HfPd9Bi2 in P4/mmm, No. 123, neutral native bismuth interstitial, 24-atom host supercell, chemical potentials taken from the elemental phases
functional: r2SCAN
remark: doubtful: the cell, or its vacuum, may be too small for this result
formation energy: 3.0 eV

Zr2PtGe2 in P4/mbm, No. 127, neutral vacancy on the platinum sublattice, 30-atom host supercell, chemical potentials taken from the elemental phases
functional: vdW-DF-cx
remark: doubtful: it includes the strain energy of another functional's geometry
formation energy: 2.5 eV

CaIn6Ga in P4/mmm, No. 123, neutral calcium antisite on the gallium site, 32-atom host supercell, chemical potentials taken from the elemental phases
functional: PBEsol
formation energy: -1.4 eV

Fe5Co7Pt2 in C2/m, No. 12, neutral iron antisite on the cobalt site (next to 6 Co, 7 Fe and 1 Pt), 28-atom host supercell, chemical potentials taken from the elemental phases
functional: PBEsol
remark: doubtful: it relaxed to a cell whose proportions differ from the given one's by over 8%
formation energy: 0.1 eV

ordered Zr0.75Ti0.25Te2 in C2/m, No. 12, neutral interstitial fluorine atom, 24-atom host supercell, chemical potentials taken from the elemental phases
functional: HSE06+D3(BJ)
remark: doubtful: it includes the strain energy of another functional's geometry
formation energy: -2.0 eV

Rh2Ga2Ge in P-3m1, No. 164, neutral vacancy on the germanium sublattice, 30-atom host supercell, chemical potentials taken from the elemental phases
functional: HSE06
remark: doubtful: it includes the strain energy of another functional's geometry
formation energy: 2.2 eV

TiIrAl5 in P4/mmm, No. 123, neutral vacancy on the aluminum sublattice (12-fold site), 28-atom host supercell, chemical potentials taken from the elemental phases
functional: BLYP
remark: doubtful: it includes the strain energy of another functional's geometry
formation energy: 1.0 eV

W2S2SeTe in P3m1, No. 156, neutral vacancy on the sulfur sublattice (site 3 of 4), 36-atom host supercell, chemical potentials taken from the elemental phases
functional: LDA
remark: doubtful: it includes the strain energy of another functional's geometry
formation energy: 4.0 eV

Ge2Si in C2, No. 5, neutral vacancy on the germanium sublattice (site 2 of 4), supercell of 24 atoms, under silicon-rich conditions
functional: HSE06
remark: doubtful: it includes the strain energy of another functional's geometry
formation energy: 2.9 eV

Ti4SnN2O in P-6m2, No. 187, neutral vacancy on the titanium sublattice (3-fold site), 32-atom host supercell, chemical potentials taken from the elemental phases
functional: r2SCAN
formation energy: 1.9 eV

YScInN3 in P2/m, neutral Y vacancy, 24-atom cell, from the pure elements
functional: r2SCAN
formation energy: 9.5 eV

Pt4NiCuAl9 in Cm, No. 8, neutral vacancy on the aluminum sublattice (site 1 of 9), 45-atom host supercell, chemical potentials taken from the elemental phases
functional: PBEsol
remark: doubtful
formation energy: 1.6 eV

CaYPt4Sn2 in P-6m2, neutral Pt vacancy (next to 1 Ca, 4 Pt, 3 Sn and 3 Y), 32-atom cell, from the pure elements
functional: HSE06
remark: doubtful: it includes the strain energy of another functional's geometry
formation energy: 1.7 eV

Zr3S4Te2 in P3m1, No. 156, neutral vacancy on the zirconium sublattice (site 2 of 3), 36-atom host supercell, chemical potentials taken from the elemental phases
functional: rVV10
remark: doubtful: the cell, or its vacuum, may be too small for this result
formation energy: 4.6 eV

MoFeRhNi in I-4m2, No. 119, neutral molybdenum antisite on the nickel site, 36-atom host supercell, chemical potentials taken from the elemental phases
functional: PBEsol
formation energy: 1.1 eV

PtPd5As in P4/mmm, No. 123, neutral arsenic antisite on the palladium site (12-fold site), 28-atom host supercell, chemical potentials taken from the elemental phases
functional: PBEsol
formation energy: 0.0 eV

In4AlAs4Sb in I-4m2, No. 119, neutral aluminum antisite on the arsenic site (next to 4 In), 30-atom host supercell, chemical potentials taken from the elemental phases
functional: PBEsol
formation energy: 2.2 eV

TaNb2WCo8 in P3m1, No. 156, neutral vacancy on the niobium sublattice (next to 12 Co, 1 Nb and 3 Ta), 36-atom host supercell, chemical potentials taken from the elemental phases
functional: PET-OMat-S (machine-learned potential)
formation energy: 2.3 eV

Y2Pt4GeSi3 in P-4m2, neutral Y-on-Pt antisite (site 1 of 3), 30-atom cell, from the pure elements
functional: PET-OMat-S (machine-learned potential)
formation energy: 1.9 eV

WCoNi2 in I-4m2, No. 119, neutral nickel antisite on the tungsten site, 32-atom host supercell, chemical potentials taken from the elemental phases
functional: HSE06
remark: doubtful: it includes the strain energy of another functional's geometry
formation energy: 1.3 eV

Y2PtZn3 in Pmm2, neutral Zn vacancy (next to 2 Pt and 1 Zn), 24-atom cell, from the pure elements
functional: HSE06
remark: doubtful: it includes the strain energy of another functional's geometry
formation energy: 1.2 eV

Cd2SSe in R3m, neutral Se-on-S antisite (site 4 of 4), 48-atom cell, from the pure elements
functional: HSE06
remark: doubtful: it includes the strain energy of another functional's geometry
formation energy: 0.0 eV

InGa2Al5P8 in Pm, neutral Al-on-Ga antisite (site 1 of 2), 32-atom cell, from the pure elements
functional: WC
remark: doubtful: it includes the strain energy of another functional's geometry
formation energy: -0.4 eV

V6PtNi in Pm-3, No. 200, neutral vacancy on the platinum sublattice, 32-atom host supercell, chemical potentials taken from the elemental phases
functional: HSE06
remark: doubtful: it includes the strain energy of another functional's geometry
formation energy: 5.2 eV

MgZr2Al in P4/mmm, No. 123, neutral vacancy on the zirconium sublattice, 36-atom host supercell, chemical potentials taken from the elemental phases
functional: HSE06
remark: doubtful: it includes the strain energy of another functional's geometry
formation energy: 2.0 eV

YSnSe2O in P4/nmm, No. 129, neutral selenium antisite on the tin site, 30-atom host supercell, chemical potentials taken from the elemental phases
functional: HSE06+D3(BJ)
remark: doubtful: it includes the strain energy of another functional's geometry
formation energy: 1.8 eV

Pd2Au3Cu in C2/m, No. 12, neutral gold antisite on the copper site, 36-atom host supercell, chemical potentials taken from the elemental phases
functional: HSE06
remark: doubtful: it includes the strain energy of another functional's geometry
formation energy: 0.3 eV

RbSbTe2 in R-3m, No. 166, neutral interstitial fluorine atom, 28-atom host supercell, chemical potentials taken from the elemental phases
functional: PBEsol
formation energy: -2.5 eV

Y8C4Bi in C2/m, neutral Y vacancy (site 4 of 4), 26-atom cell, from the pure elements
functional: r2SCAN+SOC
remark: doubtful: it includes the strain energy of another functional's geometry
formation energy: 2.9 eV

ScNi2Si in P6_3/mmc, No. 194, neutral vacancy on the scandium sublattice, 32-atom host supercell, chemical potentials taken from the elemental phases
functional: r2SCAN
formation energy: 4.3 eV

ZrIrRhIn in I-4m2, No. 119, neutral vacancy on the iridium sublattice, 32-atom host supercell, chemical potentials taken from the elemental phases
functional: PBEsol
formation energy: 1.8 eV

La2RuIrP2O2 in P-4m2, No. 115, neutral vacancy on the iridium sublattice, 32-atom host supercell, chemical potentials taken from the elemental phases
functional: HSE06
remark: doubtful: it includes the strain energy of another functional's geometry
formation energy: 2.3 eV